We ran r²SCAN on a strontium atom occupying a hafnium lattice site adjacent to a silicon atom occupying a hafnium lattice site in monoclinic hafnium oxide [P21/c] (charge -2) and found that its Bader charge of O (mean over 2 atoms 1.4 Å from the defect's centre) is -1.50 e, its Bader charge of O (one atom 2.4 Å from the defect's centre) is -1.49 e, its Bader charge of O (one atom 2.7 Å from the defect's centre) is -1.34 e, its Bader charge of O (one atom 2.8 Å from the defect's centre) is -1.29 e, its Bader charge of O (one atom 3.0 Å from the defect's centre) is -1.52 e and its Bader charge of O (mean over 2 atoms 3.1 Å from the defect's centre) is -1.33 e.
We ran r²SCAN+rVV10 on Hf(NMe2)4 adsorbed on GaN(10-10), with one OH on each top Ga and one H on each top N (coverage 1.01 per nm², intact) (remark: at best metastable, as a reacted form is lower in r2SCAN+rVV10) and found that its net Bader charge on the adsorbate is 0.05 e and its vacuum level shift on adsorption is 0.16 eV.
We ran GGA-PBEsol on V2AlC (vanadium aluminum carbide) [P63/mmc] (MAX-phase structure, in tension along [10-10], other stresses relaxed) and found that its true tensile stress (at 30% tensile strain) is 31.8 GPa and its true tensile stress (at 32.5% tensile strain) is 31.0 GPa.
When a titanium atom occupying a hafnium lattice site adjacent to a phosphorus atom occupying a silicon lattice site in HfSiO4 (hafnium silicate) [I41/amd] (charge 0, C2v symmetry) is calculated with HSE06 at r²SCAN's lattice, the mean distance from P to 4 O neighbours (for the defect's P) is 1.536 Å.
We ran r²SCAN+rVV10 on the 8-formula-unit CaTiO3 perovskite supercell with 1 Pb substituted for Ca (stress-free, space group Pm) (remark: not checked against measurements) and found that its theoretical band gap is 2.17 eV.
When a substrate-free ZrO2 film with a thickness of 6 cation layers, cut parallel to the (010) plane of the polar Pca21 crystal (polar axis c, 2×1 cell, bare, doped with 2 N for O and 1 O vacancy per 54 Å² cell, dopants in the second cation layer) is calculated with r²SCAN+rVV10 (remark: this method missed its lab check; the doped film is only metastable; includes a rearrangement of a face with the dopants in the middle), the segregation energy from the film's middle (negative if favorable) is -0.107 eV per N.
We ran r²SCAN+rVV10 on the band of the bend of OH bonded to three La (mixed with the Hf-O stretch of O bonded to Hf and three La; skeletal bend at La bonded to eight O; the 2nd highest in wavenumber of 3 such; one mode per cell) at the reacting site after the step O-HfCl3* + H2O → O-HfCl2(OH)* + HCl (earlier: HfCl4 binds at O-H and loses Cl as HCl) on hydroxylated hexagonal La2O3(0001), with 10.0 OH per nm² (1.2 nm² cell) (remark: one of several forms of this termination; the product may have lower forms; less sure, as it couples to atoms that were held) and found that its share of the named motion in the band is 36 %.
When a cobalt atom occupying a titanium lattice site in anatase (titanium dioxide) (charge 0, spin 1/2, about C2v symmetry) is calculated with PBEsol on HSE06 geometries (remark: a lower, rearranged state exists), the net spin on all the Co atoms is 0.72 electrons, the net spin on all the O atoms is 0.28 electrons and the net spin on all the Ti atoms is 0.00 electrons.
When a Ga atom (bonded to 4 O; to 5 O without the defect; 3.31 Å from the defect) at an O vacancy with one H 2.1 Å away (charge -1; as H on metal; the missing O was bonded to 3 Ga; the metals nearest to the vacant site are Ga at 1.7 Å, In at 1.7 Å, Ga at 2.7 Å, Ga at 3.3 Å and Ga at 3.4 Å) in a-In-Ga-O (cation ratio In:Ga = 1:1) is calculated with LAK on r²SCAN geometries (remark: such values missed their lab check; a learned potential made the glass; metals trap two of the electrons, and in HSE06 such forms are almost never as stable as charge +1; includes a lasting rearrangement of the glass), the quadrupole coupling C_Q of ⁷¹Ga is 11.5 MHz.
When the reaction Co* + PEt3(g) → Co(PEt3)* at the added Co atom (originally bonded to 4 Cl) on CoCl2(10-14) with one added CoCl2 unit (1.49 nm² cell) is calculated with RPBE//r²SCAN+rVV10 (remark: not checked against measurements; its electronic state is in doubt), the reaction energy of the ligand's uptake is -1.30 eV.
We ran r²SCAN+rVV10 on W(110) precovered with 0.5 ML O in threefold hollow sites (2×1), with 3.5 F/nm² then adsorbed (1.13 nm² cell) and found that its mean Bader charge before the modification (surface W bonded to 1 F of the added atoms) is 0.47 e, its mean Bader charge after the modification (surface W bonded to 1 F of the added atoms) is 0.68 e, its mean length of the intact back bonds to O, W before the modification (surface W bonded to 1 F of the added atoms) is 2.606 Å and its mean length of the intact back bonds to O, W after the modification (surface W bonded to 1 F of the added atoms) is 2.610 Å.
When acid hydrolysis of the Ge–Si bond in the SiGe cluster model Ge(OH)3-SiH3 by aqueous H3O⁺ (3 further explicit waters, etchant at 1 mol/L, an alternative to the lowest path found, direct path with no adduct) is calculated with LC-ωPBE-D3(BJ)/SMD//B3LYP-D4 (remark: this method missed its lab check; probably too high, as the hydronium must stay beside the bond; ωB97M-V's barriers for Ge and SiGe are far above those from measured etch rates), the Gibbs energy barrier at 25 °C (largest rise from the reactants or any minimum reached first) is 237.8 kJ/mol.
We ran r²SCAN+rVV10 on the band of the rock of CH3 bonded to C (mixed with the rock of CH2 bonded to C and O; the 3rd highest in wavenumber of 3 such; one mode per cell) at the reacting site after the step O-H* + SiMe3(OEt) → O-SiMe2(OEt)* + CH4 on amorphous SiO2 slab bearing 4.1 OH per square nanometer of surface (1.5 nm² cell) (remark: one small patch, and a learned potential made the glass; the product may have lower forms) and found that its share of the named motion in the band is 41 %.
We ran rev-vdW-DF2 on IrCp adsorbed on Ir(111) precovered with 3.9 N per nm² (1.03 nm² cell) and found that its shortest bond from adsorbate Ir to surface Ir is 2.70 Å, its longest Ir-C bond length within the adsorbate is 2.23 Å and its longest C-C bond length within the adsorbate is 1.44 Å.
We ran r²SCAN on r²SCAN+rVV10 geometries on an O atom (in H2O; bonded to 2 H, and to Al of the surface; donating 2 H bonds to O) of reacted OH (turned into H2O (with H from the slab, on Al)) on amorphous Al2O3 bearing 7.2 OH groups per square nanometer (coverage 0.90 per nm²) (remark: one small patch, and a learned potential made the glass; the surface is metastable, as it has a lower form; other products may be lower) and found that its Bader charge of O (ground state) is -1.39 e, its Bader charge of O (with the core hole, counting its charge) is -0.87 e and its adsorbate's gain of Bader electrons with the core hole (which overstates the charge transfer) is 0.20.
We ran r²SCAN on diffusion of the pair of substitutional Ag and a vacancy on Si sites in bulk C11b WSi2 (remark: not checked against measurements) and found that its migration barrier is 0.82 eV.
We ran ωB97M-V/SMD//B3LYP-D4 on B–O bond cleavage in B(OH)2-OSi(OH)3 (a borosilicate glass cluster model) by HF in aqueous solution (6 further explicit waters, etchant at 1 mol/L, associative path) (remark: this method missed its lab check) and found that its Gibbs energy of the reactant complex relative to the separated reactants (25 °C) is 9.5 kJ/mol, its Gibbs energy of the first transition state relative to the separated reactants (B-F forms and H transfer, 25 °C) is 40.0 kJ/mol, its Gibbs energy of the first intermediate relative to the separated reactants (adduct, 25 °C) is 11.5 kJ/mol, its Gibbs energy of the second transition state relative to the separated reactants (H transfer, 25 °C) is 29.4 kJ/mol, its Gibbs energy of the second intermediate relative to the separated reactants (adduct, 25 °C) is 23.9 kJ/mol and its Gibbs energy of the third transition state relative to the separated reactants (B-O breaks, 25 °C) is 32.7 kJ/mol.
When the gas-phase dissociation SeCl(NEt2) → Se(NEt2) + Cl is calculated with B2GP-PLYP-D3(BJ)//ωB97X-D3(BJ) (remark: not checked against measurements), the bond dissociation energy at 0 K is 2.46 eV.
When a zirconium atom occupying an aluminum lattice site adjacent to a scandium atom occupying an aluminum lattice site in AlN (aluminum nitride) (in its lowest form at each charge) is calculated with HSE06 (remark: not checked against measurements), the change in formation energy at a hydrostatic volume change of -1.5% (charge 0) is 344 meV, the change in formation energy at a hydrostatic volume change of +1.5% (charge 0) is -334 meV, the change in formation energy at -2% biaxial strain in the (001) plane (charge 0) is 717 meV, the change in formation energy at +2% biaxial strain in the (001) plane (charge 0) is -778 meV, the change in formation energy at -1% strain under uniaxial stress along [100] in the most favourable orientation (charge 0) is 106 meV and the change in formation energy at +1% strain under uniaxial stress along [100] in the most favourable orientation (charge 0) is -157 meV.
We ran r²SCAN ΔSCF on an O atom (bonded to 4 Hf at 2.12 to 2.29 Å; 4.0 Å from the defect's centre; 4.1 Å into the monoclinic HfO2(010) from the electrode's outer plane) at N on O's site (1.5 Å outside the electrode's outer plane) in a stack of W(110)-electrode/monoclinic HfO2(010)/W(110)-electrode structure (remark: atoms' shifts narrowly missed their lab check; one small model of the interface; atoms move off their sites) and found that its core-level O 1s binding-energy shift (relative to the same atom without the defect) is -0.09 eV.
We ran r²SCAN+rVV10 on the band of the Si-H stretch of SiH bonded to three Si (2 modes per cell) beside the reacting site before the step SiHCl3(g) → SiHCl2* + Cl* (at two neighbouring top atoms (bare Si and bare Si)) on Si(111) with adsorbed H covering the rest of the surface (1.2 nm² cell) (remark: not checked against measurements) and found that its infrared intensity (per cell, field normal to the surface) is 28 km/mol.
When a lone Zr ad-atom on Pt(100) is calculated with transition-state theory on r²SCAN+rVV10 (remark: this method missed its lab check on barriers; the prefactor is assumed, and may be tenfold off), the rate per path of exchange with a surface atom (25 °C) is 150 s⁻¹, the rate per path of exchange with a surface atom (100 °C) is 18000 s⁻¹, the rate per path of exchange with a surface atom (250 °C) is 4.1e+06 s⁻¹ and the rate per path of exchange with a surface atom (400 °C) is 8.3e+07 s⁻¹.
We ran HSE06 on a carbon atom occupying an oxygen lattice site adjacent to a carbon atom occupying an oxygen lattice site in monoclinic gallium oxide (charge +1, spin 1/2, on the O site with 3 Ga at a mean 1.91 Å and the O site with 3 Ga at a mean 1.91 Å, about Ci symmetry, nucleus: Ga with 3 O at 1.81 to 1.87 Å and 1 C at 1.97 Å, 1.97 Å from the atom with the most spin, mean of 2 alike) (remark: the isotropic part lacks core polarization) and found that its principal ⁶⁹Ga hyperfine value (smallest in size) is 650 MHz, its principal ⁶⁹Ga hyperfine value (middle in size) is 651 MHz and its principal ⁶⁹Ga hyperfine value (largest in size) is 759 MHz.
We ran RPBE//rev-vdW-DF2 on the reaction CH3CH(CH)NCHCNC(CH3)CH3* → CH3C(CH3)NCCHN* + CH3CHCH* on Co/Si-terminated CoSi2(110) and found that its activation barrier from the adsorbed reactant is 0.71 eV.
We ran r²SCAN on a Ga vacancy near the interface of Al2SiO5 on GaN(0001) (6.1 Å into the GaN from interface 1, the Ga face, (0001), of GaN against Al2SiO5, at a site bonded to 4 N) (remark: one site in one model; one charge is only metastable; the defect moves or rebonds away from this site; a broken-symmetry spin state; the same calculation in HSE06 missed its lab check) and found that its transition level above valence band of GaN (+2/+1) is -0.01 eV.
When Mo(CO)6 adsorbed on Si-terminated tetragonal MoSi2(112) precovered with 8.5 CO per nm² (1.65 nm² cell) is calculated with rev-vdW-DF2 (remark: the surface itself rearranges; the layer rearranges into a lower form than its reference; an adsorbed state may be short-lived; may include a further rebuilding of the surface; the layer is metastable), the net Bader charge on the adsorbate is -2.17 e, the work function change on adsorption is -0.62 eV and the highest harmonic wavenumber of the adsorbate is 2081 cm-1.
When antipolar orthorhombic (Pbca) Hf0.5Zr0.5O2 doped with 12.5 cat.% La, charge-compensated by oxygen vacancies on 3.12% of the O sites (clamped to the polar phase's (001) plane at -2% biaxial strain, in its own lowest orientation, one quasi-random Hf14Zr14La4O62 cell) is calculated with HSE06 on r²SCAN+rVV10 geometries (remark: not checked against measurements), the theoretical band gap (counting any defect levels) is 5.36 eV.
When an O atom (bonded to 4 In; 3.80 Å from the defect) at an O vacancy (charge +2; the missing O was bonded to 2 In and 1 Ga; nearest metals In at 2.0 Å, In at 2.1 Å, Ga at 2.4 Å, In at 2.9 Å and Ga at 3.4 Å) in amorphous In-Ga oxide (In:Ga = 2:1) is calculated with HSE06 on r²SCAN geometries (remark: such values missed their lab check; a learned potential made the glass; includes a lasting rearrangement of the glass), the quadrupole coupling C_Q of ¹⁷O is 1.32 MHz.
We ran RPBE on r²SCAN+rVV10 geometries on a shorted capacitor of tetragonal (P4mm) KNbO3 (001) between V(001) electrodes (17 cation planes thick, ending in KO, bcc V strained to fit the film, started as one domain, polarity named as it started) (remark: not checked against measurements; the electrode is strained by up to 5.8%; the film split into two opposed domains, so its polarization and field are only means; sensitive to the k-mesh; carriers spilled into the film in r2SCAN+rVV10, so barriers and fields reflect a pinned band edge, not the interface; rough, as the potential in the film isn't linear) and found that its out-of-plane electric field in the film (negative if it opposes the polarization) is 0.0 MV/cm.
When a Ga atom (bonded to 4 O; to 5 O without the defect; 2.42 Å from the defect) at an O vacancy (charge +2; the missing O was bonded to 1 In, 2 Ga and 1 Zn; nearest metals In at 2.3 Å, Ga at 2.3 Å, Ga at 2.4 Å, Zn at 2.9 Å and Ga at 3.0 Å) in amorphous In-Ga-Zn oxide (In:Ga:Zn = 3:2:1) is calculated with r²SCAN (remark: such values missed their lab check; a learned potential made the glass), the quadrupole coupling C_Q of ⁷¹Ga is 32.9 MHz and the field-gradient asymmetry η is 0.24.
When atomic B on the Si-terminated ZrSi2(021) surface (axes c < a < b, 1.6 B atoms/nm², most stable site) is calculated with BEEF-vdW on rescaled rev-vdW-DF2 geometries (remark: the same calculation in rev-vdW-DF2 missed its lab check on pure metals), the adsorption energy (B taken from gaseous BH3 minus 3/2 H2, negative if exothermic) is -0.59 eV.
We ran r²SCAN+rVV10 on the reaction Si-O + CH3OH → Si-OCH3 + H-O of one molecule with one Si-O bond in a-Si2N2O (at one 1.64 Å bond picked as typical, with the attacked Si bonded to 1 O and 3 N, and the leaving O to 2 Si at an angle of 128° to the bond, at the transition state) (remark: a learned potential made the glass; the attacked bond doesn't fully break) and found that its imaginary wavenumber with the rest of the glass held still is 682 cm-1, its distance from the attacked Si to the leaving O is 1.88 Å, its distance from the attacked Si to the molecule's O is 1.89 Å, its distance from the molecule's O to the transferred H is 1.45 Å and its distance from the leaving O to the transferred H is 1.03 Å.